DFT results

Sr$_2$Cu$_2$MgZrSe$_6$ (10$\bar{1}$) (No. 14) (against: TiO2) was studied in band alignment (HSE06, as a correction to r2SCAN) (remark: about 1.0 eV more on a face of like energy), where its hole barrier height from rutile TiO$_2$ (HSE06) equals -3.70 eV and its lower of the electron and hole barriers from rutile TiO$_2$ at the HSE06 level equals -3.70 eV.